Calculated properties

Q: What does r2SCAN+rVV10 give for a single copper adatom on ruthenium (0001) subjected to 1.5% in-plane biaxial compression (remark: the program warned about an electronic state)?
A: The energy in the hcp hollow less that in the fcc hollow is -0.035 eV.